TiN(111) terminated by a full O overlayer where the next N plane would sit, with one H per three O, reaction O-H* + Hf(NMe2)4 → O-Hf(NMe2)3* + HNMe2 (Hf(NMe2)4 = tetrakis(dimethylamido)hafnium) at a full inhibitor layer of 3-hexyne (bound by hexyne + H* → C6H11*; 3.1 per nm²), less one molecule per cell,, supercell area 1.62 nm², p$_{gas}$ = 10 Pa by transition-state theory on optB88-vdW//r2SCAN+rVV10 (remark: not checked against measurements; from a constrained structure, not a true saddle; other bonds change too; with estimated vibrations) => log10(k_−1/s⁻¹) for the reverse step at 250 °C 9.5
bare W(110), reaction C2H6Si* → CH3* + CH3Si* at a full inhibitor layer of dichlorodimethylsilane (bound by SiMe2Cl2 → SiC2H6* + 2 Cl*; 2.0 per nm²), 1.48 nm² cell by transition-state theory on optB88-vdW//r2SCAN+rVV10 (remark: r2SCAN+rVV10 missed its lab check on layers' densities and losses; other bonds change too; the products may lie far above their lowest places; with estimated vibrations) => log10(k_−1/s⁻¹) for the reverse step at 250 °C 9.0